{"formula": "reaction Cu(hfac)2(g) + 16/3 NH3(g) → Cu(s) + 3 C2H2(g) + 4 CO(g) + 8/3 N2(g) + 12 HF(g)", "case": "hfac: hexafluoroacetylacetonate", "xc": "ωB97M-V with measured sublimation enthalpies", "remark": "this method missed its lab check", "enthalpy of reaction at 298 K [eV]": 5.29}
{"formula": "reaction Ni(CH2CHCH2)Cp(g) + 8 H2O2(g) → Ni(s) + 8 CO2(g) + 13 H2(g)", "xc": "CCSD(T) with measured sublimation enthalpies", "enthalpy of reaction at 298 K [eV]": -23.23}
{"formula": "the reaction Ru(hfac)2(CO)2(g) + 2 AlH3(N(CH3)3)(g) → Ru(s) + 2 AlH2(hfac)(g) + 2 N(CH3)3(g) + 2 CO(g) + H2(g)", "case": "hfac: hexafluoroacetylacetonate", "xc": "ωB97M-V with measured sublimation enthalpies", "remark": "this method missed its lab check", "enthalpy of reaction at 298 K [eV]": -1.12}
{"formula": "reaction Mo(C6H6)2(g) + 3 SiH2Cl2(g) → MoSi2(s) + 2 C6H6(g) + SiCl2(g) + H2(g) + 4 HCl(g)", "xc": "ωB97M(2) with measured sublimation enthalpies and rev-vdW-DF2's formation energy of the solid", "remark": "the same calculation in ωB97M-V missed its lab check", "enthalpy of reaction at 298 K [eV]": 1.59}
{"formula": "reaction PtF6(g) + 3 chd(g) → Pt(s) + 3 C6H6(g) + 6 HF(g)", "case": "chd: 1,3-cyclohexadiene", "xc": "CCSD(T) with measured sublimation enthalpies", "enthalpy of reaction at 298 K [eV]": -12.20}